Calculated properties

Task: estimate the r²SCAN result for Ti diffusion along the Σ5 (001) twist GB in fcc Rh (remark: this method missed its lab check).
Answer: migration barrier of the Ti_Rh–V_Rh complex in the [310] direction 0.71 eV and migration barrier of the Ti_Rh–V_Rh complex in the [-130] direction 0.73 eV